DFT results

SrHfO3 (strontium hafnate) in No. 167 by WC → enthalpy of formation -3.68 eV/atom; vs experiment: SrHfO3 (monoclinic): formation enthalpy = -1827 kJ/mol